Computed values

CuZn(OH)₃Cl (P2₁/m, monoclinic); r2SCAN+rVV10; net magnetic moment: 0.0 μB/atom
MoNi4Pt5 (P4/mmm); r2SCAN; net magnetic moment: 0.0 μB/atom
LiBi₂RuO₆ (P2₁/c, monoclinic); r2SCAN; net magnetic moment: 0.0 μB/atom
Ta₄Cr₃Fe (Pmmm, orthorhombic); r2SCAN; net magnetic moment: 0.2 μB/atom
Sr₂MnIr₃Ge₄ (P4̄m2, tetragonal); r2SCAN; net magnetic moment: 0.0 μB/atom
K₃NaCo₂Cl₈ (P3̄m1, trigonal); r2SCAN+U+rVV10; net magnetic moment: 0.0 μB/atom
Gd₃Si₂S₈Cl (C2/c, monoclinic); r2SCAN; net magnetic moment: 0.0 μB/atom
LiCeSi₂ (Pnma, orthorhombic); r2SCAN; net magnetic moment: 0.0 μB/atom
NiCO₃ (Pnma, orthorhombic); r2SCAN+U; net magnetic moment: 0.0 μB/atom
GdNi₃Al₉ (R32, rhombohedral); r2SCAN; net magnetic moment: 0.0 μB/atom
HgInVI₆ (P312, trigonal); r2SCAN+U+rVV10; net magnetic moment: 0.0 μB/atom
K₄U₃TiN₈ (C2, monoclinic); r2SCAN; net magnetic moment: 0.0 μB/atom
KLiUSe3 (Cmcm); r2SCAN+rVV10; net magnetic moment: 0.3 μB/atom
V₅WMn₆ (Cmmm, orthorhombic); r2SCAN; net magnetic moment: 0.2 μB/atom
IrNb₁₅S₃₂ (P1, triclinic); r2SCAN+rVV10; net magnetic moment: 0.0 μB/atom
Sr₄MgFe₂O₆S₂ (P4̄m2, tetragonal); r2SCAN; net magnetic moment: 0.0 μB/atom
RhPt₅ (Cmmm, orthorhombic); r2SCAN; net magnetic moment: 0.5 μB/atom
FePt₆Zn (P4/mmm, tetragonal); r2SCAN; net magnetic moment: 0.6 μB/atom
Cr₂Rh₃ (I4/mmm, tetragonal); r2SCAN; net magnetic moment: 0.0 μB/atom
Fr₂LiEuAt₆ (Fm3̄m, cubic); r2SCAN+rVV10; net magnetic moment: 0.6 μB/atom
Ba₃Cu₃Sc₃InO₁₂ (I222, orthorhombic); r2SCAN; net magnetic moment: 0.1 μB/atom
TiMn₂P₁₂ (C2/c, monoclinic); r2SCAN; net magnetic moment: 0.0 μB/atom
CrMn₂Ir₅ (Pbam, orthorhombic); r2SCAN; net magnetic moment: 0.3 μB/atom
Cs₂LaUS₄ (P2/m, monoclinic); r2SCAN+rVV10; net magnetic moment: 0.4 μB/atom